Simulation summary

| Compound | Space group | System | Method | Remark | Result |
|---|---|---|---|---|---|
| shorted metal-ferroelectric-metal structure of Pca2_1 Hf0.5Zr0.5O2(001) with Mo(110) as top and bottom electrodes | - | 8 cation planes thick, ordered alloy, bcc Mo strained to fit the film, single domain, polarization counted from cubic fluorite, with Ge in place of all the outermost cations at its top interface, polarized away from the top interface | PBEsol on r2SCAN+rVV10 geometries | not checked against measurements; an interface reacted; the film became distorted at an interface | shift of the top interface's electron barrier from the stoichiometric interface's 1.05 eV |
| α-cristobalite SiO2(101) surface with 4.9 single silanol groups per nm² | - | band of the rock of CH3 bonded to C (mixed with the twist of CH2 bonded to C and Zn; 2 modes per cell) at the reacting site after the step Hf-O-H* + ZnEt2 → Hf-O-ZnEt* + C2H6 (earlier: HfCl4 binds at O-H and loses Cl as HCl, then H2O replaces the grafted group's Cl with OH, releasing HCl (three times)), cell area 1.6 nm² | rev-vdW-DF2 | such values missed their lab check in r2SCAN+rVV10; the product may have lower forms | harmonic wavenumber (intensity-weighted mean) 928 cm-1 |
| tetragonal GeO2 | - | substitutional manganese impurity at the germanium site, charge state -1, spin S = 2, roughly D2h local symmetry | DD-PBE0 on HSE06 geometries | - | net spin on all the Ge atoms 0.04 electrons; net spin on all the Mn atoms 3.73 electrons; net spin on all the O atoms 0.24 electrons |
| MoSi2 | P6222, #180 | C40-type, [0001] tensile loading, transverse and shear stresses relaxed | DFT-r2SCAN | treated as a metal, though r2SCAN gives it a small gap; past the first instability in r2SCAN | strain energy (at 30% tensile strain) 641.0 meV/atom; strain energy (at 32.5% tensile strain) 709.8 meV/atom |
| interstitial boron beneath the stepped Ru(10-15) surface | - | 1.0 × 10¹⁴ B atoms/cm², most stable position down to a depth of 2.15 Å | rev-vdW-DF2 | - | vibrational frequency of B in the fixed host (lowest of three modes) 363 cm⁻¹; vibrational frequency of B in the fixed host (middle of three modes) 430 cm⁻¹; vibrational frequency of B in the fixed host (highest of three modes) 681 cm⁻¹ |
| C(100)-(2×1):H diamond, singly H-terminated dimer atoms | - | etch step (*C)2(*CH)CH + Br(g) → (*C)2(*CH)C• + HBr(g) (Br• taking H), 1.01 nm² surface cell | rev-vdW-DF2//r2SCAN+rVV10 | not checked against measurements; the gas has taken charge in one state, which semilocal DFT tends to put too low; without the halogen atom's spin-orbit coupling | adsorption energy before reaction (negative if bound) -0.83 eV |
| bixbyite In2O3 | Ia-3, #206 | molybdenum-oxygen pair (Mo_{In}–O_{i}), charge 0, spin 1/2, on the In site with 6 O at a mean 2.19 Å, about C1 symmetry, nucleus: Mo with 7 O at 1.80 to 2.38 Å, part of the defect and with the most spin | PBEsol on HSE06 geometries | transition-metal guests' couplings missed their lab check; the orbital term is left out, and may be large | isotropic ⁹⁵Mo hyperfine coupling a 48.0 MHz; axial ⁹⁵Mo hyperfine coupling b (A∥ = a + 2b) 25.2 MHz |
| clean Al(111) surface | - | C atom (bonded to 2 O, and to Al of the surface) of intact adsorbed CO2, surface coverage 0.91 nm⁻² | RPBE ΔSCF on r2SCAN+rVV10 geometries | its lab check passed, but had no case like this; at best metastable, as a reacted form is lower | core-level C 1s binding energy (from the Fermi level, calibrated to one measured line) 285.83 eV |
| gaseous WCl4(OiPr)2 | - | name: tetrachlorodiisopropoxotungsten | ωB97X-D3(BJ) | - | shortest W-Cl distance (center to ligand) 2.293 Å; longest W-Cl distance (center to ligand) 2.355 Å; W-O distance (center to ligand) 1.814 Å; smallest Cl-W-Cl angle 90 degrees; largest Cl-W-Cl angle 180 degrees; smallest Cl-W-O angle 85 degrees |
| 3C-SiC | F-43m | Cr on Si's site, 3C polytype, charge 0, spin 1, about Td symmetry, nucleus: C with 4 Si at 1.89 Å, 3.62 Å from the atom with the most spin, mean of 12 alike | r2SCAN on HSE06 geometries | in a test radical the isotropic part was over 25% off the all-electron value | isotropic ¹³C hyperfine coupling a 0.13 MHz; axial ¹³C hyperfine coupling b (A∥ = a + 2b) 0.46 MHz |
| protonolysis reaction TiI4(g) + HBr(g) → TiBrI3(g) + HI(g) | - | - | transition-state theory with Eckart tunneling on ωB97M-V//ωB97X-D3(BJ) | this method missed its lab check on rates | log10 of the rate constant in cm³ molecule⁻¹ s⁻¹ (100 °C, high-pressure limit) -20.8; log10 of the rate constant in cm³ molecule⁻¹ s⁻¹ (200 °C, high-pressure limit) -18.9; log10 of the rate constant in cm³ molecule⁻¹ s⁻¹ (300 °C, high-pressure limit) -17.6; log10 of the rate constant in cm³ molecule⁻¹ s⁻¹ (400 °C, high-pressure limit) -16.7 |
| cubic GaP | - | substitutional tin impurity at the phosphorus site, charge +1, spin 1, about C3v symmetry, nucleus: Ga with 3 P at 2.35 Å and 1 Sn at 2.53 Å, 2.53 Å from the atom with the most spin | DD-PBE0 on HSE06 geometries | the ground state is unsure | net spin on the atom (in its Voronoi cell) 0.001 electrons |